Calculations on a free-standing fluorite (Fm-3m) CeO2(100) slab with 6 cation layers (HF coverage of 1 per 29 Å² on each side) with r2SCAN+rVV10 (remark: not checked against measurements) yield a tensile surface stress along the 5.43 Å in-plane lattice vector (compression negative) of -0.11 N/m, a surface stress ⊥ 5.43 Å cell edge (+ tensile, − compressive) of -0.12 N/m and an absolute in-plane shear surface stress parallel to the 5.43 Å cell edge of 0.00 N/m.